First-principles data

Crystal & Space group & Theory & Formation enthalpy [eV per atom] \\
\hline
Rh3GaC & Pm-3m & HSE & -0.31 \\
C4O2Te4 & P21/c & r2SCAN+D3(BJ) & 0.20 \\